Computed values

Calculations on Cu2AuF8 (P-1, #2) (calculated at 300 K) with r²SCAN+rVV10 yield a frequency below which phonons contribute 50% of κ_L in 100 nm grains of 51 cm-1 and a frequency below which phonons contribute 90% of κ_L in 100 nm grains of 168 cm-1.